We ran r2SCAN+D3(BJ) on Bi₂MgTe₄ (No. 166) (under +1.2% shear between [0001] and [11̄00]) and found that its strain energy per atom is 0.298 meV atom⁻¹ and its shear stress is 0.247 GPa.
We ran HSE12 on Al₂MgS₄ (No. 111) and found that its lowest optical phonon frequency at Γ (imaginary shown as negative) is 138.5 cm^-1.
We ran DFT-PBEsol on W5Cr (P4/mmm) and found that its elastic stiffness coefficient c33 is 527.4 GPa, its elastic stiffness coefficient c44 is 131.6 GPa, its Poisson's ratio from the Hill-averaged bulk and shear moduli is 0.300, its isotropic aggregate V_P is 5.321 km/s, its v_t (polycrystal) is 2.845 km/s and its Debye temperature Θ_D from the average sound velocity is 383.6 K.
When CdP₄STl₄ (No. 160) is calculated with DFT (LDA), the volume per atom is 26 A^3/atom.
We ran SevenNet-0+D3(BJ) (machine-learned potential) on AsCsMg₄P₂ (No. 123) (remark: without LO-TO splitting) and found that its top zone-centre optical mode is 323 cm^-1.
We ran DFT-HSE06 on C₂TaW (No. 25) and found that its N(E) within ~0.2 eV of E_F is 0.500 states/eV per atom and its average v_F is 4.295 10⁵ m/s.
We ran DFT-r2SCAN on HfAgSn (P63mc) and found that its N(E) within ~0.2 eV of E_F is 0.278 states/eV per atom, its ħω_p (directional average) is 3.247 eV, its Drude ħω_p (ab-plane component) is 2.181 eV, its (ρλ)_avg over directions is 27.07 10⁻¹⁶ Ω m², its ab-plane ρ × λ is 57.07 10⁻¹⁶ Ω m² and its (ρλ)_c is 13.19 10⁻¹⁶ Ω m².
We ran MACE-MPA-0 (machine-learned potential) on AsNiZn (No. 216) and found that its bulk modulus B_0 is 109 GPa.